Calculated properties

crystal, symmetry, method, result
Ba2InAl, Amm2, r²SCAN, Al 3p orbital occupancy per atom 2.8; occupied Al 3p band centre relative to E_F -1.37 eV
Mg3RhAu2Ga3, P-62m, r²SCAN, bare Drude plasma energy 5.13 eV; lowest bare plasma energy over all polarisations 4.39 eV; lowest plasmon energy 13.38 eV; −ε_1/ε_2 at 633 nm 0.80; solar absorptivity of the opaque material 33 %; daylight transmittance of a 10 nm film 30 %
Ag2Au5Sb, Cmmm, r²SCAN, resistivity–mean free path product along the worst axis 15.9 ×10⁻¹⁶ Ω m²
Ag4NiF6, P4/mnc, r2SCAN+U shifted to the HSE06 gap, RI (long-wavelength limit) 1.77; high-frequency dielectric constant 3.15; n(589 nm) 1.81; zero-frequency electronic birefringence Δn(0) 0.028; optical anisotropy Δn (589 nm) 0.030; photon energy hν at the 1 per micron onset of direct absorption 3.48 eV
Pu(SO4)(TeO3), P21/c, r2SCAN+rVV10, C46 -8.3 GPa
ZrTi5Co4, P4/mmm, r²SCAN, imaginary part of the interband dielectric function at 0.5 eV 72; imaginary part of the interband dielectric function at 0.75 eV 44; imaginary part of the interband dielectric function at 1 eV 23; imaginary part of the interband dielectric function at 1.25 eV 22; imaginary part of the interband dielectric function at 1.5 eV 22; imaginary part of the interband dielectric function at 2 eV 21
CsLiPuBr5, C2/c, r2SCAN+rVV10, electron effective mass 21.00 m_e
HfCuAl, P-6m2, r²SCAN, reflectance at 450 nm 41 %; reflectance at 550 nm 46 %; reflectance at 633 nm 52 %; reflectance at 650 nm 53 %
TaV5C3, C2/m, r²SCAN, mean interband ε″ (800–2500 nm) 36
Ca2TmTaO6, P21/c, r²SCAN, m_e* along b 1.0 m_e; electron effective mass at 13° from c* 1.1 m_e; electron effective mass along a direction 13° from [100] 1.3 m_e
Li6Eu5Sn9, Cmcm, r²SCAN, Li–Sn nearest-neighbor distance 2.78 Å; Li–Eu nearest-neighbor distance 3.28 Å; Eu–Sn nearest-neighbor distance 3.32 Å
Nb3B2As, P63/mmc, r²SCAN, Nb–B nearest-neighbor distance 2.27 Å; Nb–As nearest-neighbor distance 2.65 Å
HfMnRu2, P4/mmm, r²SCAN, spontaneous magnetization 0.65 T; spin polarisation at the Fermi level 53 %
Na2CeF6, P321, r²SCAN, V_zz at the Na nucleus 0.99 ×10²¹ V/m²; (V_xx − V_yy)/V_zz at the Na site 0.00; absolute value of eQV_zz/h at the sodium nucleus 2.48 MHz; highest Na NQR frequency 1.24 MHz; V_zz at the Ce nucleus 2.99 ×10²¹ V/m²; (V_xx − V_yy)/V_zz at the Ce site 0.00
La3IrC4, C2/m, r²SCAN, atomic volume 18 Å3/atom
ScMgIr4Ga2, P4/mmm, r²SCAN, Ga 4p orbital occupancy per atom 2.4; occupied Ga 4p band centre relative to E_F -4.16 eV